Computed values

r²SCAN+rVV10//rev-vdW-DF2 run on HCl_ads + O_ads -> OH_ads + Cl_ads on IrAl(110) (mixed Al/Ir-terminated) (remark: not checked against measurements) finished: reaction energy at infinite separation of the adsorbed species = -1.14 eV
RPBE//rev-vdW-DF2 run on the reaction CH3NH* → CH3N* + H* on Mo(110) (remark: not checked against measurements) finished: reaction energy at infinite separation of the adsorbed species = -0.96 eV
r²SCAN+rVV10//rev-vdW-DF2 run on decomposition of chemisorbed or physisorbed CH2NCH to surface-bound CH2NC and H on Ni/Si-terminated NiSi(111) (remark: not checked against measurements) finished: reaction energy at infinite separation of the adsorbed species = 0.02 eV
optB88-vdW//r²SCAN+rVV10 run on hydroxylated (-111) surface of monoclinic ZrO2, with 4.5 bridging OH groups per nm², reaction O-[C3H9Si]* + Hf(NMe2)4 → O-Hf(NMe2)3* + [C3H9Si]NMe2 (Hf(NMe2)4 = tetrakis(dimethylamido)hafnium) at a full inhibitor layer of (dimethylamino)trimethylsilane (bound by SiMe3(NMe2) + H* → SiC3H9* + C2H7N; 3.0 per nm²), less one molecule per cell,, 1.33 nm² of surface per supercell (remark: not checked against measurements) finished: reaction energy with the products still adsorbed, referenced to the separated reactants = -0.12 eV
RPBE//rev-vdW-DF2 run on the reaction HMe-amd* → Me-amd* + H* on Sc/Si-terminated ScSi(010) (axes c < a < b), HMe-amd: N,N'-dimethylacetamidine, Me-amd: N,N'-dimethylacetamidinate (remark: not checked against measurements; the program warned about an electronic state) finished: reaction energy at infinite separation of the adsorbed species = -1.33 eV
RPBE//rev-vdW-DF2 run on Langmuir–Hinshelwood step Ta(CH3)* + H* → Ta* + CH4* on Al-terminated Al3Ta(110) (remark: this method puts whole depositions too far uphill) finished: reaction energy at infinite separation of the adsorbed species = -0.25 eV
optB88-vdW//rev-vdW-DF2 run on decomposition of chemisorbed or physisorbed CH3NCHCH to surface-bound CH3NCHC and H on Co/Si-terminated CoSi(100) (remark: not checked against measurements) finished: reaction energy at infinite separation of the adsorbed species = -0.01 eV
r²SCAN+rVV10//rev-vdW-DF2 run on surface decomposition of AlF3* to AlF2* + F* on the Al termination of Al3Ti(110) (remark: this method puts whole depositions too far uphill) finished: reaction energy at infinite separation of the adsorbed species = 0.59 eV
RPBE//r²SCAN+rVV10 run on amorphous SiO2 slab carrying 4.1 F atoms per nm² of surface, etch step (*O)2SiF2 + CF4(g) → (*O)SiF3 + *OCF3 (CF4 breaking the Si-O back bond), Si center, neighbors before reaction F (1.56 Å), F (1.58 Å), O (1.60 Å) and O (1.61 Å), scission of the 1.61 Å bond, 1.45 nm² cell (remark: not checked against measurements; an adsorbed atom ends beneath the surface; one patch of a glass that a learned potential made; one site of one small amorphous model; the surface is metastable, as it has a lower form) finished: reaction energy from separated reactants to product at the most favorable site found = 0.32 eV
optB88-vdW//rev-vdW-DF2 run on CH3C(C)C(CH3)O* dissociation to CH3C(C)C(CH2)O* + H* at the (0001) surface of ruthenium (remark: not checked against measurements) finished: reaction energy at infinite separation of the adsorbed species = -0.11 eV
RPBE//rev-vdW-DF2 run on breakup of surface-bound SiH3Cl into surface-bound SiH2Cl and H fragments on (021)-oriented, Si-terminated C49 TiSi2 (crystal axes chosen so that a < c < b) (remark: not checked against measurements) finished: reaction energy at infinite separation of the adsorbed species = -0.86 eV
r²SCAN+rVV10//rev-vdW-DF2 run on the reaction NH2* → NH* + H* on Ir(111) (remark: not checked against measurements) finished: reaction energy at infinite separation of the adsorbed species = -0.25 eV